Simulation summary

DFT-PBE predicts that HfZrSi2N4O2 [P1] has a computed Eg of 2.9 eV. DFT-PBEsol gives Mg4SeTe3 [P3m1] a computed Eg of 1.9 eV. DFT-PBEsol predicts that Ta2CrV2N5 [P3m1] has a computed Eg of 0.0 eV. TPSS gives LaYAl2O6 [I-42m] a computed Eg of 3.7 eV. HSE06@PBE gives In3GaSe4 [P3m1] (-0.75% uniaxial strain along [1-100]) a computed Eg of 1.0 eV. DFT (r2SCAN) predicts that NiVS4 [P-6m2] has a computed Eg of 0.0 eV. DFT (r2SCAN) gives P2Pb2O7 [Fd-3m] a computed Eg of 0.0 eV. DFT-PBE gives AuCu2 [I4/mmm] (-1% uniaxial strain along [110]) a computed Eg of 0.0 eV. DFT-PBE gives Cu7Al2Ga2 [P-6m2] (+3% uniaxial strain along [1-100], other dimensions held) a computed Eg of 0.0 eV. HSE06@PBE gives BePbSSe [P3m1] a computed Eg of 1.0 eV. SCAN gives LaLuO3 (lanthanum lutetium oxide) [P3m1] a computed Eg of 4.6 eV. In experiments on LaLuO3 (perovskite, Pnma), the optical gap is 5.6 eV. GW (G0W0 from PBE) predicts that HgMgS2 [P3m1] (+2% uniaxial strain along [0001]) has a computed Eg of 1.4 eV.